Calculated properties

We ran HSE on an As dangling bond (backed by two Ga and one Al) with added F near the interface of Al2O3 on As-terminated GaAs(001) (1.0 Å into the GaAs from interface 2, the lower As-terminated (001) face of GaAs against Al2O3) (remark: one site in one model; the passivant also bonds to other atoms) and found that its net spin moment (charge state 0) is 0.00 μB, its length of the F atom's shortest bond, to Al (charge state 0) is 1.858 Å and its intrinsic atomic orbital (IAO) charge of the F atom (charge state 0) is -0.46 e.
When an O vacancy with 2 N in place of 2 O beside it near the interface of orthorhombic Hf0.5Zr0.5O2(100) on amorphous Al2O3 (0.7 Å into the amorphous Al2O3 from interface 1) is calculated with HSE (remark: one site in one model; the glass itself may hold the carrier; this method missed its lab check), the transition level above valence band of orthorhombic Hf0.5Zr0.5O2 (0/-1) is 5.42 eV and the transition level above valence band of orthorhombic Hf0.5Zr0.5O2 (-1/-2) is 5.50 eV.
We ran rev-vdW-DF2 on outward diffusion of H at the Al-terminated Al3Ti(110) surface (the most weakly bound atom of an adsorbed layer of 10.0 H atoms/nm² (7 per cell), with the others left on the surface, from its most stable site up to 2.15 Å deep to that on the surface) (remark: not checked against measurements) and found that its overall barrier (without zero-point energy) is 0.11 eV, its zero-point correction to the barrier is 0 eV and its rate prefactor (300 °C) is 9e+12 s⁻¹.
We ran LAK with a full core hole on r2SCAN geometries on an O atom (neighbours In at 2.09 Å (which has 5 O), In at 2.22 Å (6 O), In at 2.29 Å (6 O), In at 2.31 Å (6 O)) in amorphous indium zinc oxide with an atomic In:Zn ratio of 1:2 (defect-free, melt-quenched sample 6, broadened by 1 eV, energy scale aligned to the experimental peak of ZnO) (remark: not checked against measurements; a learned potential made the glass) and found that its peak cross-section of the O K-edge absorption (1st of 2 peaks) is 1.06 Mb and its peak cross-section of the O K-edge absorption (2nd of 2 peaks) is 0.83 Mb.